Simulation summary

With r2SCAN+rVV10, we obtain for the reaction BH2* + H* → BH* + H2(g) (elimination from an adsorbed fragment; the group's H leaves with the other site's H) at two neighbouring atoms of a step's edge (Si-BH2 and Si-H) on otherwise H-covered Si(001)-(2×1) with SB steps (nonrebonded) (4.73 nm² cell) a d(H–H) at the TS (bond formed) of 0.81 Å, a R(B-H) in the transition-state geometry, bond broken of 2.00 Å, a R(Si-H) in the transition-state geometry, bond broken of 2.17 Å and a lower bound on the size of the imaginary frequency along the reaction coordinate at the TS of 401 1/cm.

Calculations on the reaction H2O(g) + H* → OH* + H2(g) (exchange with a surface group; the molecule's H atom bonds to the surface group's H atom, and the rest of the molecule stays on the surface) at a surface In atom on otherwise bare InN(10-10) (1.61 nm² cell) with r2SCAN+rVV10 yield a d(H–H) at the TS (bond formed) of 0.79 Å, a R(O-H) in the transition-state geometry, bond broken of 1.82 Å, a R(In-H) in the transition-state geometry, bond broken of 2.20 Å and a lower bound on the size of the imaginary frequency along the reaction coordinate at the TS of 155 1/cm.